Calculated properties

We ran r2SCAN+rVV10 on the (111) surface of Be2Sn2As3P (C2) (remark: may be polar) and found that its E_surf is 1.04 J/m2.

We ran r2SCAN+rVV10 on the (010) surface of As2O3 (Cc) and found that its IP is 6.24 eV.

We ran r2SCAN+rVV10 on orthorhombic RhOSe (Pnma) and found that its calculated smallest direct band-gap energy Eg,dir is 0.89 eV.

When monoclinic Ta2S5 (P2_1/m) is calculated with r2SCAN+rVV10 (remark: without spin-orbit coupling), the calculated electronic band gap is 0.06 eV.

When triclinic SrGa2GeSiO8 (P-1) is calculated with GW (G0W0 from r2SCAN), the calculated electronic band gap is 6.67 eV.

When monoclinic Ni3Ti5Cl24 (C2/m) is calculated with r2SCAN+U+rVV10 (remark: the magnetic order is undecided), the largest atom-resolved magnetic moment is 1.64 Bohr magnetons and the net magnetization is 0.03 T.

When rhombohedral Zr2TaFe6 (R-3m) (u: 6.3, double counting: fixed, bands: r2scan, kelvin: 600) is calculated with r2SCAN+DMFT at 600 K with U = 6.3 eV and a fixed double counting, paramagnetic, the PM-state E_gap (DMFT) is 0.0 eV, the largest screened local moment along one axis from paramagnetic DMFT is 0.87 Bohr magnetons and the largest DMFT instantaneous on-site magnetic moment (z component) is 1.99 Bohr magnetons.

When rhombohedral Y3RuSb4 (R-3m) is calculated with r2SCAN+rVV10, the volumetric mass density is 6.75 g/cc, the E_hull (compound itself excluded from the hull) is 147 meV/atom, the cohesion energy is 4.83 eV atom⁻¹ and the density of states at the Fermi level is 0.42 per eV per atom.

We ran r2SCAN on trigonal Sc2RhO5 (P-3c1) and found that its volumetric mass density is 5.14 g/cc, its E_hull (compound itself excluded from the hull) is 120 meV/atom, its cohesion energy is 6.11 eV atom⁻¹ and its density of states at the Fermi level is 0.16 per eV per atom.

We ran r2SCAN on the (101) surface of Ti2V3H (I-4m2) and found that its E_surf is 2.12 J/m2.

When trigonal Ga3N2 (P3m1) is calculated with r2SCAN, the volumetric mass density is 6.10 g/cc, the E_hull (compound itself excluded from the hull) is 86 meV/atom, the cohesion energy is 4.06 eV atom⁻¹ and the density of states at the Fermi level is 0.05 per eV per atom.

When rhombohedral MgBe12C5N2 (R-3m) is calculated with diffusion Monte Carlo on cohesion (with LDA's fixed nodes), the cohesive energy E_coh from diffusion quantum Monte Carlo is 5.00 eV atom⁻¹.

We ran r2SCAN on hexagonal SrAl2O4 (P6_3) and found that its bulk modulus B is 88 GPa.

We ran r2SCAN+U+rVV10 on monoclinic FeNb2O7 (C2/c) and found that its volumetric mass density is 5.22 g/cc and its E_hull (compound itself excluded from the hull) is 92 meV/atom.

We ran r2SCAN on monoclinic MgMoCo (Pc) and found that its volume is 16.3 A^3/atom.

We ran r2SCAN+U on the (0001) facet of hexagonal Fe3GaRh2O9 (P6_3/mcm) (remark: may be polar) and found that its E_surf is 0.83 J/m2.

We ran r2SCAN+rVV10 on tetragonal ordered Ba0.5Ca0.5Cl2F8 (I-4) and found that its bulk modulus B is 32 GPa.

When trigonal Sc4B3Bi (P3m1) is calculated with r2SCAN, the largest atom-resolved magnetic moment is 0.36 Bohr magnetons, the net magnetization is 0.00 T, the modulus of the electron spin polarization P(EF) is 0.00 % and the ferromagnetic stabilization energy relative to the lowest competing magnetic order is -24 meV per magnetic atom.

We ran r2SCAN on rhombohedral SrBiCrTcO6 (R3) and found that its magnetic moment per atom is 0.00 μB per atom.

When monoclinic Sc3RhB2 (Cm) is calculated with r2SCAN, the volume is 14.8 A^3/atom.

When hexagonal Sr2ZnCoO4 (P6_3/mmc) is calculated with r2SCAN+U, the volume is 18.3 A^3/atom.

When rhombohedral YZn2AlSe5 (R3m) is calculated with optB86b-vdW, the magnetic moment per atom is 0.00 μB per atom.

When Mg4Si2O7(NH2)(OH) (Cm) is calculated with HSE06, the calculated smallest direct band-gap energy Eg,dir is 5.54 eV.

When the (211) facet of cubic Ru2P (Fm-3m) is calculated with r2SCAN, the E_surf is 1.98 J/m2.

When monoclinic Be3CrMo2N6 (Cm) is calculated with HSE06, the calculated smallest direct band-gap energy Eg,dir is 1.41 eV.

We ran r2SCAN+rVV10 on monoclinic LiAuSe2 (C2/m) and found that its ΔEf is -0.55 eV atom⁻¹.

We ran r2SCAN on the (0001) facet of trigonal CaBi2O6 (P-31m) and found that its E_surf is 0.72 J/m2.

We ran r2SCAN on orthorhombic Hf3GeC2 (Cmcm) and found that its ΔEf is -0.84 eV atom⁻¹.

When orthorhombic Cs5InTe4 (I222) is calculated with r2SCAN+rVV10, harmonic, the minimum optical phonon frequency at q = 0 (r2SCAN, imaginary given as negative) is 29 1/cm, the ω_max(Γ) (r2SCAN, no LO-TO splitting) is 159 1/cm, the minimum r2SCAN phonon frequency at cell-doubling zone-boundary points (negative if imaginary) is -9 1/cm, the phonon ω_min (r2SCAN, negative if imaginary, else 0) is -9 1/cm and the maximum phonon wavenumber at the r2SCAN level is 168 1/cm.

We ran r2SCAN on CsMn2P2 (I4/mmm) and found that its magnetic moment per atom is 0.00 μB per atom.

When monoclinic Sr4CoFeN4 (P2_1/m) is calculated with r2SCAN (remark: the magnetic order is undecided), the magnetic moment per atom is 0.00 μB per atom.

When orthorhombic AlB2P3 (Imm2) is calculated with r2SCAN, the magnetic moment per atom is 0.00 μB per atom.